First-principles data

PBE+D3(BJ) gives ZnHgSe2 (space group #187) a computed band gap of 0.00 eV.

PET-OMat-S (machine-learned potential) predicts that TiWCN (space group #156) has an average volume per atom of 10.3 A^3/atom.

WC gives ZrPdSn (space group F-43m) a computed minimum direct band gap of 1.021 eV.

WC gives ScInN2 (space group #12) a conduction-band effective mass of 0.17 m0.

PBE predicts that CsTlPb2F6 (space group #146) (+1% biaxial strain in the (0001) plane) has a strain along the (0001) plane normal of -1.349 %.

HSEsol predicts that K2BaSi4 (space group #46) has a computed band gap of 1.70 eV.

MS2 gives HfZrNbN3 (space group Imm2) (+0.75% biaxial strain in the (100) plane) a computed band gap of 0.00 eV.

PBEsol gives simple cubic Ge (space group Pm-3m) (remark: doubtful) a mean carrier speed at the Fermi energy of 14.25 10⁵ m/s.

RPBE gives LiZn (space group #221) a formation energy per atom of -0.12 eV atom⁻¹.

PBEsol gives LuScInN3 (space group #44) an average volume per atom of 12.3 A^3/atom.

PBE predicts that ZrNiGeSi (space group #31) has an electronic density of states near the Fermi level (within about 0.2 eV) of 0.292 states/eV per atom.

PET-OMAD-S (machine-learned potential) predicts that WSiC2 (space group #6) has an average volume per atom of 11.6 A^3/atom.

PBE+D3(BJ) predicts that Sn2S3Se (space group #156) (-1% biaxial strain in the (0001) plane) has a total energy per atom referenced to zero strain of 2.263 meV per atom and an avg. in-plane stress (+ = tension) of -1.460 GPa.

r2SCAN gives PrZn5 (space group #191) a magnetic moment of 0.40 μB/atom.

PBE+D3(BJ) gives 2H-WSe2 (space group #194) (at 3 GPa) a volumetric change of -4.660 %.

revPBE predicts that WMoO6 (space group P4cc) (+2% biaxial strain in the (110) plane, other dimensions held) has a directionally averaged hole effective mass (harmonic mean) of 3.118 m0.